Simulation summary

At the ωB97M-V//PBE0-D3(BJ) level, the gas-phase reaction BCl2(NH2) → BCl(NH2) + Cl (remark: not checked against measurements) shows a bond-breaking enthalpy at 298 K of 513.3 kJ mol⁻¹, a ΔG (298 K, 1 bar) of 471 kJ mol⁻¹, a ΔG (500 K, 1 bar) of 442 kJ mol⁻¹ and a ΔG (700 K, 1 bar) of 413 kJ mol⁻¹.